Simulation summary

amorphous oxide of In and Ga in the atomic ratio 3:1, Ga atom (bonded to 5 O; 3.35 Å from the defect) at an O vacancy (charge 0; the missing O was bonded to 3 In and 1 Ga; nearest metals Ga at 1.5 Å, In at 1.8 Å, In at 2.4 Å, In at 3.3 Å and Ga at 3.3 Å) by r2SCAN meta-GGA (remark: not checked against measurements; a learned potential made the glass; with the core hole its sign may differ) → initial-state Ga 1s binding energy relative to the average for gallium in the defect-free film 0.04 eV, ΔE_B(Ga 1s, initial state) with respect to the same site in the defect-free cell -0.16 eV
bulk solid phase of Ga2O3 [C2/m], etch reaction 1/2 Ga2O3(s) + 3 HCl(g) + TMEDA(g) → GaCl3(TMEDA)(g) + 1.5 H2O(g) (TMEDA = tetramethylethylenediamine) by r²SCAN+rVV10 → overall energy of reaction per atom etched -1.64 eV
copper (Cu) [Fm-3m, #225], substitutional Co (Co(Cu)) by RPBE (remark: the same calculation in PBEsol missed its lab check) → defect relaxation volume -0.9 Å^3, dE_f/dε for biaxial strain in the (111) plane, tension positive 9 meV/%, formation energy change per unit tensile strain under [100] uniaxial stress 1 meV/%
the reaction CH2CHCH2O* → CH2CHCHO* + H* on Ru(0001) by optB88-vdW//rev-vdW-DF2 (remark: not checked against measurements) → reaction energy E_rxn, non-interacting separate adsorbates -0.35 eV
ScF3(100) at its fivefold site, reaction ScBr2* + F* + HBr(g) → ScBr3* + HF(g) at a top Sc atom (originally bonded to 5 F), 1.62 nm² cell by HSE06-D3(BJ)//r²SCAN+rVV10 (remark: not checked against measurements; a state may be metastable) → ΔE of ligand uptake 0.57 eV
diamond cubic silicon, complex of substitutional Bi and a N interstitial (Bi(Si)–N(i)), charge 0, Cs symmetry, local vibrational mode: the 3rd highest of 3, mostly of atoms other than the defect's N by RPBE at r²SCAN's lattice → harmonic vibrational frequency (64-site supercell, single k-point) 572 1/cm
a-HfO2 (6.7 OH/nm²), reaction O-H* + MoO2Cl2 → O-MoOCl2(OH)*, 1.19 nm² surface unit cell by HSE06-D3(BJ)//r²SCAN+rVV10 (remark: not checked against measurements; one patch of a glass that a learned potential made) → adsorbed-product state energy with respect to the isolated reactants -1.71 eV
initially bare Ni(100), after adsorbing 25.0 H per nm², removal of one surface atom as Ni(g), 0.96 nm² cell by RPBE//r²SCAN+rVV10 (remark: not checked against measurements; a rebuilt layer, which a real surface needn't reach; an upper bound; its electronic state is in doubt) → E_removal (easiest site found, any ligands from the surface) 4.57 eV
Mn substituting for Al at the Σ5 (310)[001] symmetric tilt grain boundary in CsCl-type RuAl, most stable site, one solute atom per 0.84 nm² by r2SCAN meta-GGA → d_min(Mn-Al) at the Mn solute 2.53 angstrom, d_min(Mn-Ru) at the Mn solute 2.55 angstrom, Mn solute charge from Bader analysis 0.52 e, Hirshfeld spin moment of the Mn solute 3.68 μ_B, Voronoi cell volume of the Mn solute 15.5 Å^3
otherwise H-covered 4H-SiC(11-20), reaction C3H8(g) → CH(CH3)2* + H* (dissociative adsorption; CH(CH3)2 goes to the Si atom and H to the C atom) at two bonded surface atoms (bare Si and bare C), 1.07 nm² cell by r²SCAN+rVV10 → zero-point vibrational energy (ZPVE) correction to the barrier height, measured from the adsorbed state -0.13 eV, zero-point vibrational energy (ZPVE) correction to the TS energy, relative to the separated reactants -0.14 eV, ZPE correction to the adsorption energy of the unreacted adsorbed state -0.02 eV, zero-point energy correction to the reaction energy from the separated reactants to the product -0.01 eV
the reaction AlH(CH3CH(CH3)O)* → AlH* + CH3CH(CH3)O* on Al-terminated Al3Ti(110) by rev-vdW-DF2 (remark: this method missed its lab check; the saddle has no imaginary mode on a rigid slab) → activation energy (E_a) relative to the adsorbed reactant state 0.53 eV
transition state (TS) of HfI4(g) + SiCl(OSiH3)3(g) → HfClI3(g) + SiI(OSiH3)3(g), singlet path; second reactant: a molecular model of a chloride; surface modeled: silica by ωB97X-D3(BJ) (remark: another of the model's groups binds in the highest saddle, which may lie too low) → d(Hf–I) of the breaking bond 2.89 angstrom, Mayer bond order of the breaking Hf–I bond 0.65, d(Si–Cl) of the breaking bond 2.27 angstrom, Mayer bond order of the breaking Si–Cl bond 0.74, Hf-Cl distance (forming bond) 2.63 angstrom, MBO of the forming Hf–Cl bond 0.49
δ-Al3Pd2 [P-3m1, #164] by r²SCAN+rVV10//rev-vdW-DF2 (remark: not checked against measurements; counts from a falsely ferromagnetic state of an element) → free energy of formation at 200 °C from harmonic phonons -0.778 eV per atom, free energy of formation at 300 °C from harmonic phonons -0.775 eV per atom, free energy of formation at 400 °C from harmonic phonons -0.772 eV per atom
amorphous phase of In-Ga-Zn-O with 10:1:1 cation stoichiometry, O atom (bonded to 3 In at 2.10 to 2.11 Å), quenched structure 3, no defects by LAK on r²SCAN geometries (remark: such values missed their lab check; a learned potential made the glass) → ¹⁷O quadrupolar coupling constant C_Q -4.47 MHz
glassy SiO2 of low density, one HCl molecule, diffusion bottleneck of a single cell, in an Si9O9 ring, centered 2.44 Å from the closest atom of the guest-free glass, closest contact d(H–O) = 1.67 Å by transition-state theory on r²SCAN+rVV10 (remark: not checked against measurements; the glass is a bond-switching model; may hold only below about 10^5 Pa; the top is approximate, as no saddle converged; uncertain by an order of magnitude or more; a real film may be far more permeable) → log10 of that cell's dilute-gas permeability in mol/(m s Pa) at 25 °C -14.7
bare Ru(0001) versus amorphous SiO2 with 4.1 OH per nm², initial uptake of bis(ethylcyclopentadienyl)ruthenium after the inhibitor bis(dimethylamino)dimethylsilane (100 Pa; a layer with a one-molecule gap in each cell wherever it stays), precursor at 10 Pa by transition-state theory on optB88-vdW//r²SCAN+rVV10 (no better than guessing on published processes) (remark: r2SCAN+rVV10 missed its lab check on sticking probabilities; first steps on ideal surfaces, not a film's selectivity; one patch of a glass that a learned potential made; the limits are for a further step that takes 1 s or no time; the slab has a lower form; this approach missed its lab check on selectivity; uptake on Ru(0001) may be too high; uptake on SiO2 may be too high) → lower bound on log10(r_uptake on Ru(0001) / r_uptake on SiO2) at 150 °C 0.0, upper bound on log10 of the uptake-rate ratio, Ru(0001) to SiO2, at 150 °C 23.3